{"formula": "Bi2Ge3O9", "sg": "P63/m", "case": "(11-20) plane strained biaxially by -3.6%, remaining dimensions unchanged", "xc": "PBEsol+D3", "computed smallest direct gap [eV]": 2.956}